Simulation summary

[r²SCAN] PtPd12In3 (P4/mmm), Cd substituting for In (site 1 of 2), 1 in 6: N(E) within ~0.4 eV of E_F = 0.916 states/eV per atom
[GFN1-xTB (tight binding)] ordered Ge0.5Si6.5C (Cm), point defect V_Si^× (site 8 of 10), supercell of 32 atoms: N(E) within ~0.4 eV of E_F = 0.307 states/eV per atom
[r²SCAN] Sc3Rh2In3 (P-62m), point defect Ir_Rh, 1 in every 6 substituted: N(E) within ~0.4 eV of E_F = 0.573 states/eV per atom
[TASK] A15 V3Ni, point defect Sb_Ni, Sb doping level: 25%: N(E) within ~0.4 eV of E_F = 1.295 states/eV per atom
[GGA-PBEsol] Ti6PdSb (Pm-3), point defect Mg_Ti, Mg doping level: 4.17%: N(E) within ~0.4 eV of E_F = 1.153 states/eV per atom
[r²SCAN] Sr2Ga3 (Fdd2): N(E) within ~0.4 eV of E_F = 0.484 states/eV per atom
[optPBE-vdW] Au (Fm-3m), point defect Hf_Au, 1 in every 27 substituted: N(E) within ~0.4 eV of E_F = 0.374 states/eV per atom
[r2SCAN+SOC] TiMo3Al12 (Cm), point defect Nb_Mo (site 1 of 3), 1 in every 6 substituted (remark: doubtful: the average over energy may be far from the value at the Fermi level itself, and can even change the other way): N(E) within ~0.4 eV of E_F = 0.361 states/eV per atom
[TASK] Co6ZrSi4 (P-6m2), point defect H_i^×, supercell of 33 atoms: N(E) within ~0.4 eV of E_F = 0.568 states/eV per atom
[MS-B86bl] CaY3Pt8 (P3m1), neutral Y-on-Pt antisite (site 4 of 4), 36-atom cell: N(E) within ~0.4 eV of E_F = 0.587 states/eV per atom
[r²SCAN] Sc2Pd2Ge (C2/c): N(E) within ~0.4 eV of E_F = 0.499 states/eV per atom
[BLYP] IrPdNi2Si2 (P4mm), point defect Pd_Ni^×, supercell of 24 atoms: N(E) within ~0.4 eV of E_F = 0.368 states/eV per atom
[LDA] Te (Pm-3m), point defect I_Te, 1 in every 64 substituted: N(E) within ~0.4 eV of E_F = 0.587 states/eV per atom
[HSEsol] Sc4RhPt2Pd (R-3m), point defect Sc_Pd^×, supercell of 32 atoms: N(E) within ~0.4 eV of E_F = 0.548 states/eV per atom
[GGA-PBEsol] YRh7 (Fm-3m): N(E) within ~0.4 eV of E_F = 1.014 states/eV per atom
[optPBE-vdW] MnP-type MoAs: N(E) within ~0.4 eV of E_F = 0.704 states/eV per atom
[r2SCAN+SOC] BaLaTi2O5 (P4/mmm): N(E) within ~0.4 eV of E_F = 0.358 states/eV per atom
[r²SCAN] Pt2Cu3 (P42/m): N(E) within ~0.4 eV of E_F = 0.596 states/eV per atom
[r2SCAN+D3(BJ)+SOC] K3ZrNb2O9 (P-3m1): N(E) within ~0.4 eV of E_F = 0.389 states/eV per atom
[BEEF-vdW] Ni2ZrGe2 (I4/mmm), point defect Zn_Ge, 1 in every 10 substituted: N(E) within ~0.4 eV of E_F = 0.697 states/eV per atom
[HSE] ordered PtSSe0.75Te0.25 (P3m1): N(E) within ~0.4 eV of E_F = 0.061 states/eV per atom
[r²SCAN] Pt3Cu2Al10 (I4/mmm), point defect Al_Pt^× (site 1 of 2), supercell of 30 atoms: N(E) within ~0.4 eV of E_F = 0.318 states/eV per atom
[TM] ordered W0.8Mo0.2 (I4/m), point defect Pb_Mo, 1 in every 5 substituted: N(E) within ~0.4 eV of E_F = 0.469 states/eV per atom
[HISS] BaPt4Ge12 (Im-3), point defect Ag_Pt, 1 in every 8 substituted: N(E) within ~0.4 eV of E_F = 0.374 states/eV per atom